Computed values

LAK ΔSCF on r2SCAN geometries run on amorphous Ga-Zn-O with Ga:Zn = 2:1, Ga atom (with a share of the trapped electrons; neighbours O at 1.89, 1.94 and 1.99 Å; nearest metal Ga at 2.44 Å; 3.18 Å from the defect) at interstitial H (charge -1; as a hydroxyl; nearest metals Ga at 2.4 Å, Zn at 2.5 Å, Zn at 2.7 Å, Ga at 3.2 Å and Ga at 3.2 Å) (remark: not checked against measurements; a learned potential made the glass; metals trap two of the electrons; without the cell's charged background, about 0.2 eV higher per unit of positive charge) finished: ΔE_B(Ga 2p) with respect to the pristine-film Ga average = -0.26 eV
PBEsol run on single chlorine atom on the (0001) face of hafnium finished: shortest distance to an Hf atom at the most stable adsorption site = 2.62 Å, Δz from the clean surface's topmost atom, at the most stable binding site = 1.81 Å, absolute Hirshfeld spin moment of the adatom at its most stable site = 0.00 Bohr magnetons, hcp−fcc hollow-site energy difference = 0.136 eV
r2SCAN ΔSCF on r2SCAN+rVV10 geometries run on bare (111)-oriented rhodium surface, N atom (in C2H6N; bonded to 2 C, and to 2 Rh of the surface) of the adsorbed product of the step SiMe3* → SiMe2* + Me* (earlier: SiMe3(NMe2) dissociates at its bond to NMe2), 1.01 nm⁻² coverage (remark: its lab check passed, but had no case like this; the product may have lower forms) finished: E_B(N 1s) (E_F = 0, calibrated to one experimental line) = 398.38 eV
r2SCAN run on monoclinic ZrO2, Ta_Zr–Ga_Zr center, lowest formation energy configuration for each q (remark: not checked against measurements) finished: P_min (q = 0), lowest principal value of the elastic dipole tensor P_ij (P > 0 for expansion) = -15.6 eV, middle principal value of the elastic dipole tensor P_ij at q = 0 (positive = expands the crystal) = -9.2 eV, P_1 in the 0 charge state (elastic dipole principal values ordered P_1 ≥ P_2 ≥ P_3, positive for dilatation of the crystal) = -3.2 eV